Calculated properties

Within LAK on r2SCAN geometries, a Zn atom (bonded to 4 O at 1.91 to 2.14 Å) in melt-quenched amorphous InGaZnO4 (quench rate 3 K/ps) (defect-free, melt-quenched sample 7) (remark: such values missed their lab check; a learned potential made the glass) is found to have a ⁶⁷Zn quadrupolar coupling constant C_Q of -20.2 MHz.
Within r²SCAN, a Zn atom (bonded to 4 O; 3.80 Å from the defect) at an O vacancy (charge 0; the missing O was bonded to 1 In and 3 Zn; nearest metals In at 1.6 Å, Zn at 1.8 Å, Zn at 2.3 Å, Zn at 2.4 Å and Ga at 3.6 Å) in amorphous In-Ga-Zn oxide (In:Ga:Zn = 1:1:2) (remark: such values missed their lab check; a learned potential made the glass) is found to have a ⁶⁷Zn quadrupolar coupling constant C_Q of 27.0 MHz and an asymmetry parameter of the nuclear quadrupole interaction of 0.72.
A Zn atom (bonded to 4 O at 1.98 to 2.11 Å) in amorphous In-Zn oxide (In:Zn = 1:3) (defect-free, quenched sample 1) was studied in r²SCAN (remark: such values missed their lab check; a learned potential made the glass), where its ⁶⁷Zn quadrupolar coupling constant C_Q equals -20.6 MHz and its asymmetry parameter of the nuclear quadrupole interaction equals 0.78.
Within HSE06 on r2SCAN geometries, a Zn atom (bonded to 4 O; 2.47 Å from the defect) at an O vacancy (charge +2; the missing O was bonded to 1 In, 1 Ga and 1 Zn; nearest metals In at 2.3 Å, Zn at 2.5 Å, Ga at 2.7 Å, In at 3.4 Å and In at 3.5 Å) in In-Ga-Zn oxide (amorphous, 1:1:4 metal atomic ratio) (remark: such values missed their lab check; a learned potential made the glass) is found to have a ⁶⁷Zn quadrupolar coupling constant C_Q of 18.0 MHz.
Within r²SCAN, a Zn atom (bonded to 4 O; 3.78 Å from the defect) at an O vacancy holding one H (charge +1; as H on metal; the missing O was bonded to 2 In and 2 Zn; nearest metals Zn at 1.7 Å, In at 2.5 Å, In at 2.7 Å, Zn at 2.8 Å and Ga at 3.1 Å) in In-Ga-Zn oxide (amorphous, 5:1:3 metal atomic ratio) (remark: such values missed their lab check; a learned potential made the glass; includes a lasting rearrangement of the glass) is found to have a ⁶⁷Zn quadrupolar coupling constant C_Q of 14.0 MHz and an asymmetry parameter of the nuclear quadrupole interaction of 0.47.
Within r²SCAN, a Zn atom (bonded to 4 O; 3.92 Å from the defect) at an O vacancy holding one H (charge -1; as H on metal; the missing O was bonded to 1 In, 1 Ga and 1 Zn; nearest metals In at 1.7 Å, In at 2.0 Å, In at 2.3 Å, Zn at 2.3 Å and Zn at 3.7 Å) in In-Ga-Zn oxide (amorphous, 5:1:6 metal atomic ratio) (remark: such values missed their lab check; a learned potential made the glass; the structure isn't a minimum in HSE06; metals trap two of the electrons, and in HSE06 such forms are almost never as stable as charge +1) is found to have a ⁶⁷Zn quadrupolar coupling constant C_Q of -18.4 MHz and an asymmetry parameter of the nuclear quadrupole interaction of 0.43.
Within r2SCAN with semicore states, a Zn atom (bonded to 4 O at 1.85 to 2.03 Å) in Ga-Zn-O in the amorphous phase (Ga:Zn at. ratio 1:5) (defect-free, melt-quenched sample 1) (remark: such values missed their lab check; a learned potential made the glass) is found to have a ⁶⁷Zn quadrupolar coupling constant C_Q of -24.6 MHz.